[SOGGA] trigonal GdIn2N6Sc3 [P3m1]: largest on-site spin moment = 6.768 μB
[PBEsol] rhombohedral GdKO2 [R-3m]: largest on-site spin moment = 6.856 μB
[LDA+U] monoclinic K3La2S6Tb [C2/m]: largest on-site spin moment = 5.904 μB
[r²SCAN] hexagonal Cl3Pu [P63/m], ε_biax = +1.5% in the (0001) plane: largest on-site spin moment = 4.804 μB, E_strain = 1.681 meV atom⁻¹, mean in-plane stress (negative in compression) = 0.686 GPa